Within r²SCAN+rVV10, MgHf2C (R3m) is found to have a density of states N(E) averaged over approximately E_F ± 0.2 eV of 0.572 states/eV per atom and a Fermi velocity averaged over the Fermi surface of 3.749 10⁵ m/s.